Simulation summary

We ran r²SCAN on r²SCAN+rVV10 geometries on a surface Hf atom (bonded to 6 O, and to O of the adsorbate; 2.3 Å below the adsorbate-free surface's top heavy atom; one of 2 alike) beside intact adsorbed acetone on a-HfO<sub>2</sub> functionalized with OH at 6.7 groups/nm² (surface coverage 0.84 nm⁻²) (remark: one small patch, and a learned potential made the glass; a bond of the surface opens) and found that its ground-state Bader charge of Hf is 2.67 e, its Bader charge of Hf with the core hole (hole charge included) is 2.82 e and its initial-state Hf 4f7/2 CLS range over like atoms (max − min) is 0.28 eV.